Relaxed structures from a DFT study of the aqueous cleavage of the Si-N bond of Si(SiH3)(NH2)2-NHSiH3 (a cluster model of silicon-rich nitride) by HF with H3O⁺; 3 further explicit waters, its parts already together

They can include metastable forms and fragments. Learned potentials proposed many of the starting structures.

The reactants' complex (1 F, 21 H, 3 N, 4 O and 3 Si atoms, charge +1, singlet), relaxed in B3LYP-D4 in a continuum of water:
32
pbc="F F F"
N -1.184 0.536 0.441
Si -0.026 0.585 -0.969
N 0.973 -0.878 -0.58
Si -1.22 0.319 -2.967
N 0.97 1.944 -0.85
Si 1.113 3.338 -1.891
F -0.373 -2.942 0.223
O -2.693 -1.789 0.182
O -0.188 -2.654 2.798
O 2.45 0.301 1.511
O 0.114 0.01 2.87
H -1.756 1.39 0.488
H -1.853 -0.281 0.367
H 1.637 -0.633 0.196
H 3.212 -0.128 1.928
H -2.213 1.414 -3.075
H -1.9 -0.996 -2.894
H -0.263 0.354 -4.096
H 1.588 1.948 -0.029
H 0.197 3.105 -3.031
H 2.506 3.484 -2.375
H 0.722 4.578 -1.178
H -0.708 0.435 1.378
H 1.554 -1.165 -1.379
H 0.413 -1.75 -0.267
H -1.863 -2.343 0.152
H 0.585 -3.145 3.112
H -0.23 -2.821 1.814
H -3.089 -1.867 -0.699
H 1.717 0.243 2.17
H -0.189 0.387 3.709
H -0.004 -0.979 2.941

The products' complex (1 F, 21 H, 3 N, 4 O and 3 Si atoms, charge +1, singlet), relaxed in B3LYP-D4 in a continuum of water:
32
pbc="F F F"
N 0.843 -1.897 -0.685
Si -0.497 -1.401 0.672
N -1.619 -0.879 2.215
Si -2.079 -2.933 -0.164
N 0.659 1.142 -2.012
Si 0.339 2.859 -2.156
F 0.603 -1.904 1.785
O 3.075 -0.065 -0.322
O -0.473 0.186 0.226
O 1.716 1.544 1.489
O -2.088 2.345 0.95
H 0.52 -1.772 -1.651
H 1.131 -2.878 -0.599
H -2.508 -0.456 1.927
H -1.85 -1.669 2.827
H -2.221 -2.733 -1.631
H -1.599 -4.321 0.072
H -3.405 -2.765 0.483
H 1.641 0.901 -1.84
H 0.747 3.498 -0.884
H 1.072 3.507 -3.275
H -1.116 3.022 -2.378
H 2.714 0.514 0.391
H 1.706 -1.323 -0.579
H 0.858 1.167 1.209
H 3.908 -0.415 0.027
H -1.147 -0.184 2.805
H 0.342 0.584 -2.81
H 1.802 1.304 2.424
H -1.494 2.942 1.43
H -1.521 1.58 0.709
H -0.06 0.5 -0.655

An intermediate (1 F, 21 H, 3 N, 4 O and 3 Si atoms, charge +1, singlet), relaxed in B3LYP-D4 in a continuum of water:
32
pbc="F F F"
N -1.646 1.043 0.777
Si -0.521 -0.622 0.705
N 0.58 -2.307 0.49
Si -1.948 -1.719 2.231
N 0.844 0.264 1.292
Si 2.492 -0.13 1.664
F -0.567 2.941 -1.278
O 1.657 2.232 -1.77
O 1.518 -0.349 -2.366
O -2.241 1.021 -2.358
O -0.793 -0.775 -0.935
H -1.275 1.791 0.17
H -1.71 1.434 1.722
H -0.02 -3.046 0.108
H 1.343 -2.209 -0.19
H -1.199 -2.722 3.036
H -3.043 -2.437 1.52
H -2.576 -0.746 3.165
H 0.651 1.244 1.498
H 3.119 1.083 2.238
H 2.581 -1.247 2.642
H 3.252 -0.553 0.459
H -2.61 0.88 0.467
H 0.417 2.631 -1.476
H -1.702 1.818 -2.181
H 1.395 -0.52 -3.312
H 1.646 1.256 -2.008
H 0.663 -0.595 -1.94
H -1.378 -0.137 -1.42
H 2.231 2.314 -0.992
H 0.986 -2.691 1.35
H -2.144 0.852 -3.307

An intermediate (1 F, 21 H, 3 N, 4 O and 3 Si atoms, charge +1, singlet), relaxed in B3LYP-D4 in a continuum of water:
32
pbc="F F F"
N -1.083 0.838 -0.359
Si 0.579 0.607 -1.177
N 0.434 -1.317 -0.661
Si 0.505 0.142 -3.479
N 1.975 0.762 -0.184
Si 2.87 2.215 0.135
F 0.584 2.302 -1.518
O 0.073 -1.398 2.25
O -2.284 -2.701 1.747
O -2.606 -1.545 -0.706
O -0.484 1.285 2.445
H -0.957 1.01 0.661
H -1.732 0.025 -0.459
H -0.397 -1.777 -1.051
H 0.389 -1.451 0.367
H 0.58 -1.309 -3.799
H 1.641 0.827 -4.154
H -0.758 0.676 -4.06
H 2.334 -0.066 0.288
H 4.006 1.824 1.009
H 3.418 2.839 -1.095
H 2.069 3.24 0.852
H -1.565 1.663 -0.729
H 0.683 -1.72 2.93
H -1.453 -2.243 2.024
H -0.064 -0.44 2.435
H -2.942 -2.465 2.418
H -2.601 -1.985 0.182
H 0.244 1.917 2.56
H 1.245 -1.847 -0.993
H -3.539 -1.471 -0.957
H -1.164 1.562 3.08

An intermediate (1 F, 21 H, 3 N, 4 O and 3 Si atoms, charge +1, singlet), relaxed in B3LYP-D4 in a continuum of water:
32
pbc="F F F"
N 2.941 -0.261 -0.911
Si 0.972 -0.37 -0.688
N 1.194 0.14 1.187
Si 1.102 -2.721 -0.208
N -1.029 -0.391 -0.439
Si -2.038 -0.62 -1.92
F 0.794 -0.743 -2.354
O -0.568 3.127 0.436
O -1.215 -0.501 2.652
O -2.458 1.821 1.911
O 0.855 1.329 -1.025
H 3.207 -0.614 -1.836
H 3.273 0.709 -0.863
H -1.301 -1.086 0.267
H 2.004 -0.31 1.625
H 1.418 -3.058 1.214
H -0.181 -3.422 -0.518
H 2.154 -3.39 -1.031
H -1.292 0.507 -0.012
H -3.451 -0.529 -1.487
H -1.721 0.474 -2.856
H -1.757 -1.957 -2.471
H 0.761 1.53 -1.967
H -3.227 1.665 1.342
H 0.374 -0.115 1.776
H -0.925 3.796 -0.167
H -0.054 2.504 -0.139
H -1.812 2.317 1.345
H -1.713 0.331 2.449
H 1.328 1.151 1.299
H -1.133 -0.522 3.617
H 3.495 -0.794 -0.231

An intermediate (1 F, 21 H, 3 N, 4 O and 3 Si atoms, charge +1, singlet), relaxed in B3LYP-D4 in a continuum of water:
32
pbc="F F F"
N 2.572 1.825 0.258
Si 0.578 1.464 0.413
N 0.95 0.298 1.671
Si 0.1 3.7 0.97
N 0.563 0.973 -1.251
Si -0.816 0.557 -2.208
F -1.149 1.096 0.54
O 1.419 -2.136 0.481
O -2.453 -1.188 1.119
O -1.446 -3.643 -2.135
O -0.918 -3.093 0.349
H 2.98 2.188 1.126
H 2.784 2.516 -0.469
H 0.174 0.068 2.292
H 1.782 0.45 2.24
H -0.84 4.296 -0.021
H 1.297 4.588 1.025
H -0.565 3.784 2.302
H 1.44 0.982 -1.769
H -1.846 1.628 -2.243
H -0.326 0.342 -3.595
H -1.491 -0.691 -1.77
H -1.991 -0.337 0.943
H 1.983 -2.646 1.083
H 1.289 -1.237 0.923
H -2.126 -4.328 -2.241
H -2.615 -1.204 2.075
H -1.54 -2.341 0.667
H -1.811 -2.856 -2.572
H 3.105 0.979 0.02
H -1.14 -3.306 -0.619
H 0.058 -2.729 0.395

An intermediate (1 F, 21 H, 3 N, 4 O and 3 Si atoms, charge +1, singlet), relaxed in B3LYP-D4 in a continuum of water:
32
pbc="F F F"
N 1.979 -1.164 0.921
Si 0.349 -1.402 0.388
N 0.903 -0.637 -1.399
Si -0.602 -3.318 -0.585
N -0.822 0.044 0.499
Si -2.004 0.121 1.874
F -0.157 -1.902 1.954
O -1.878 0.401 -2.098
O 2.701 1.532 1.519
O 0.453 2.577 0.482
O -0.457 2.732 -2.126
H 2.244 -1.652 1.775
H -2.828 0.554 -2.21
H 1.598 -1.238 -1.858
H 1.33 0.294 -1.325
H -0.082 -4.528 0.105
H -0.32 -3.445 -2.04
H -2.079 -3.281 -0.4
H -1.353 0.116 -0.406
H -2.842 1.302 1.572
H -2.82 -1.106 1.864
H -1.258 0.328 3.127
H 0.12 -0.544 -2.057
H -0.042 2.717 -1.232
H 2.74 -1.218 0.245
H 2.429 0.587 1.389
H 0.054 3.216 1.092
H 2.774 1.644 2.48
H 1.321 2.311 0.889
H -0.289 0.952 0.508
H 0.285 2.72 -2.75
H -1.446 1.288 -2.198

An intermediate (1 F, 21 H, 3 N, 4 O and 3 Si atoms, charge +1, singlet), relaxed in B3LYP-D4 in a continuum of water:
32
pbc="F F F"
N 0.613 -1.954 -1.686
Si 0.873 -0.543 -0.224
N -0.945 -1.156 0.335
Si 3.099 -0.086 -1.01
N 0.929 0.656 1.154
Si 1.596 0.271 2.708
F 1.406 -1.849 0.778
O -1.521 1.908 1.695
O 0.095 0.643 -1.307
O -2.026 1.838 -0.808
O -3.651 -0.196 -1.114
H 1.128 -1.723 -2.541
H -0.359 -2.109 -1.977
H -1.185 -0.783 1.257
H -0.995 -2.174 0.426
H 3.37 1.385 -1.096
H 3.443 -0.607 -2.376
H 4.182 -0.621 -0.126
H 1.248 1.568 0.817
H 1.606 1.516 3.524
H 2.989 -0.251 2.696
H 0.74 -0.725 3.399
H 0.973 -2.86 -1.369
H -1.706 -0.874 -0.293
H -1.322 2.779 2.073
H -0.633 1.455 1.578
H 0.283 0.571 -2.253
H -1.116 1.357 -1.075
H -1.927 1.964 0.208
H -2.736 1.133 -0.938
H -4.078 -0.269 -1.983
H -4.374 -0.265 -0.471

An intermediate (1 F, 21 H, 3 N, 4 O and 3 Si atoms, charge +1, singlet), relaxed in B3LYP-D4 in a continuum of water:
32
pbc="F F F"
N -1.353 1.599 0.726
Si 0.126 0.288 0.751
N 1.657 -0.936 0.456
Si 1.109 1.242 2.72
N -0.866 -0.971 1.531
Si -1.634 -2.363 0.883
F 1.008 1.453 -0.214
O 2.959 1.113 -2.082
O 1.061 -0.624 -2.961
O -2.88 0.512 -1.646
O -0.51 -0.377 -0.915
H -1.02 2.554 0.564
H -1.848 1.597 1.622
H 1.5 -1.625 -0.287
H 2.524 -0.445 0.218
H 0.886 2.718 2.814
H 2.593 1.057 2.755
H 0.606 0.678 4.012
H -0.941 -0.887 2.543
H -0.711 -3.237 0.107
H -2.16 -3.162 2.024
H -2.785 -2.07 -0.016
H -2.067 1.411 0.008
H 2.335 1.394 -1.381
H -3.564 -0.178 -1.641
H 0.112 -0.46 -1.715
H 1.836 -0.039 -2.762
H 1.42 -1.523 -3.019
H -1.4 -0.074 -1.259
H 3.109 1.902 -2.624
H 1.841 -1.477 1.306
H -2.938 0.93 -2.52

An intermediate (1 F, 21 H, 3 N, 4 O and 3 Si atoms, charge +1, singlet), relaxed in B3LYP-D4 in a continuum of water:
32
pbc="F F F"
N -0.004 0.936 1.329
Si 0.178 1.093 -0.5
N 0.26 3.082 -0.313
Si 2.369 1.058 -1.374
N 0.028 -0.919 -0.558
Si -0.174 -1.632 -2.205
F -1.948 -0.904 1.452
O -3.35 -0.091 -0.574
O 1.853 -1.082 1.93
O -0.333 -2.467 2.803
O -1.211 1.279 -1.346
H -0.862 0.357 1.54
H -0.061 1.809 1.864
H 0.334 3.529 -1.234
H 1.041 3.441 0.25
H 2.396 1.795 -2.663
H 3.253 1.757 -0.406
H 2.852 -0.33 -1.577
H 2.57 -1.049 2.579
H -1.62 -1.688 -2.482
H 0.526 -0.743 -3.155
H 0.436 -2.978 -2.198
H 0.788 0.371 1.717
H -3.567 -0.851 -1.135
H -0.6 3.457 0.105
H 0.847 -1.325 -0.085
H -2.931 -0.477 0.244
H 1.159 -1.674 2.318
H -1.008 -1.935 2.301
H -0.418 -3.371 2.468
H -0.775 -1.182 0.05
H -2.027 0.732 -1.144

An intermediate (1 F, 21 H, 3 N, 4 O and 3 Si atoms, charge +1, singlet), relaxed in B3LYP-D4 in a continuum of water:
32
pbc="F F F"
N -0.365 1.508 -0.495
Si 0.894 0.157 -0.763
N 1.785 1.369 -2.095
Si 0.404 -1.428 -2.435
N 2.307 0.163 0.209
Si 2.786 -0.945 1.467
F -2.865 0.654 -0.565
O -3.099 1.291 1.94
O -0.685 0.377 2.688
O -2.232 -1.794 -0.243
O 0.001 -0.829 0.548
H -1.372 1.153 -0.559
H -0.274 1.894 0.456
H 2.124 2.25 -1.684
H 2.607 0.916 -2.511
H 1.473 -1.37 -3.467
H -0.894 -1.116 -3.087
H 0.352 -2.795 -1.863
H 3.071 0.768 -0.091
H 4.225 -0.685 1.715
H 2.612 -2.36 1.056
H 2.042 -0.737 2.732
H -0.299 2.312 -1.128
H -3.091 1.042 0.973
H -2.75 -2.197 0.47
H -1.612 0.696 2.5
H -0.751 -0.203 3.462
H -2.616 -0.875 -0.384
H -0.234 -0.372 1.445
H -3.864 0.833 2.32
H 1.18 1.638 -2.881
H -0.86 -1.315 0.268
